Simulation summary

Ti₃AlB₄ [Pmmm] by optB88-vdW => near-Fermi-level density of states (DOS, window half-width ≈ 0.4 eV) 0.458 states/eV per atom
Y₃Zr₃TaN₈ [R3̄m], neutral Yᵢ center, simulation box of 60 atoms by r2SCAN+SOC (remark: doubtful) => near-Fermi-level density of states (DOS, window half-width ≈ 0.4 eV) 0.155 states/eV per atom
Hf5IrGa2 [Fmmm], neutral Ir-on-Ga antisite, 32-atom cell by MS-B86bl => near-Fermi-level density of states (DOS, window half-width ≈ 0.4 eV) 0.972 states/eV per atom
Y₃RuAu₂ [P4/mmm], neutral Ru_{Au} center, simulation box of 24 atoms by TM => near-Fermi-level density of states (DOS, window half-width ≈ 0.4 eV) 0.543 states/eV per atom
La₄GeP₂Se [P2/m], neutral Oᵢ center, simulation box of 32 atoms by HSE06 hybrid DFT => near-Fermi-level density of states (DOS, window half-width ≈ 0.4 eV) 0.178 states/eV per atom
Hf₄NiSi [P4/mcc], Cu_{Ni} center, substitution level 1/4 by SG4 => near-Fermi-level density of states (DOS, window half-width ≈ 0.4 eV) 0.949 states/eV per atom
NbIr [P4/mmm], Mo_{Ir} center, substitution level 1/16 by HISS => near-Fermi-level density of states (DOS, window half-width ≈ 0.4 eV) 0.554 states/eV per atom
Ti₂Mo₂C₃ [R3̄m], N_{C} center (next to 6 Ti), substitution level 1/12 by r2SCAN+SOC => near-Fermi-level density of states (DOS, window half-width ≈ 0.4 eV) 0.291 states/eV per atom
Ca2RuPt3Si4 [P-4m2], neutral Pt vacancy (5-fold site), 30-atom cell by MS-B86bl => near-Fermi-level density of states (DOS, window half-width ≈ 0.4 eV) 0.353 states/eV per atom
LaYAgZn [F4̄3m], Ni_{Ag} center, substitution level 1/8 by DFT-LDA => near-Fermi-level density of states (DOS, window half-width ≈ 0.4 eV) 1.007 states/eV per atom
CaLaBi₆ [P4/mmm], As_{Bi} center (next to 8 Bi and 4 Ca), substitution level 1/24 by DFT (PBEsol) => near-Fermi-level density of states (DOS, window half-width ≈ 0.4 eV) 0.551 states/eV per atom
Ca2Zn7Al [P-4m2], neutral Ca vacancy, 30-atom cell by DFT (PBEsol) => near-Fermi-level density of states (DOS, window half-width ≈ 0.4 eV) 0.487 states/eV per atom